First-principles data

Calculations on a C atom (in C7H11HfO2; bonded to 3 H and O) of the adsorbed product of the step O-Hf(MeCp)2(OMe)* + H2O → O-Hf(MeCp)(OH)(OMe)* + MeCpH (earlier: Hf(MeCp)2Me(OMe) binds at O-H and loses Me as CH4) on (101) face of alpha-cristobalite SiO2 carrying 4.9 hydroxyls per square nanometre as single silanols (coverage 0.61 per nm²) with PBEsol ΔSCF on r2SCAN+rVV10 geometries (remark: its lab check passed, but had no case like this; the product may have lower forms) yield a C 1s core-level binding energy (CLBE, from the surface's pre-adsorption vacuum level, aligned to one measured peak) of 291.93 eV.